Simulation summary

Ag5BiSeS3 [P21] was studied in r²SCAN+rVV10, where its atomic volume equals 20.4 A^3/atom.
In7Si [R-3m] was studied in DFT (PBEsol), where its atomic volume equals 25.8 A^3/atom.
KCN (potassium cyanide) [C2/m] was studied in DFT (r2SCAN), where its atomic volume equals 21.6 A^3/atom.
La3Nb2Ge2 [P4/nmm] was studied in DFT (r2SCAN), where its atomic volume equals 26.4 A^3/atom.